First-principles data

Na2CrReO6 (space group Fm-3m) | r²SCAN+U | formation enthalpy -2.08 eV atom⁻¹
Na4Cu2S3 (space group Cm) | r²SCAN | formation enthalpy -0.93 eV atom⁻¹
KMnHS (space group Cc) | r²SCAN+rVV10 | formation enthalpy -0.79 eV atom⁻¹
Na7Sb6S13 (space group R-3, #148) | r²SCAN+rVV10 | formation enthalpy -0.77 eV atom⁻¹
BaNiO3 (barium nickel oxide) (space group Pnma, #62) | GGA-PBE | formation enthalpy -1.69 eV atom⁻¹
Ti2HgN (titanium mercury nitride) (space group P6_3/mmc, #194) | r²SCAN | formation enthalpy -1.14 eV atom⁻¹
CaFeIO6 (space group P312, #149) | r²SCAN | formation enthalpy -1.47 eV atom⁻¹
SrI2 (strontium iodide) (space group P4_2/m, #84) | r²SCAN+rVV10 | formation enthalpy -1.88 eV atom⁻¹ [measured: SrI2 (orthorhombic, Pbca): formation enthalpy = -568 kJ/mol]
CsBiHgTe3 (space group Cmcm) | r²SCAN+rVV10 | formation enthalpy -0.58 eV atom⁻¹
K3AlTe3 (potassium aluminum telluride) (space group P2_1/c, #14) | r²SCAN+rVV10 | formation enthalpy -1.11 eV atom⁻¹
FeNiSi2 (iron nickel silicide) (space group P2_1, #4), without spin polarization | r²SCAN | formation enthalpy -0.39 eV atom⁻¹
CrTaV2O6 (chromium tantalum vanadium oxide) (space group R3, #146) | r²SCAN+U | formation enthalpy -2.59 eV atom⁻¹